crystal & symmetry & theory & m$_e$* [m_0] \\
\hline
Eu$_4$OI$_6$ & P6$_3$mc, no. 186 & r2SCAN+rVV10 & 1.40 \\
RaV(PO$_4$)$_2$ & C2/m, no. 12 & r2SCAN+U & 4.80 \\
Rb$_3$Y$_3$PuS$_8$ & R$\bar{3}$m, no. 166 & r2SCAN+rVV10 & 10.00 \\
C$_6$H$_9$AsO$_6$ (arsenic triacetate) & R3c, no. 161 & r2SCAN+rVV10 & 14.00 \\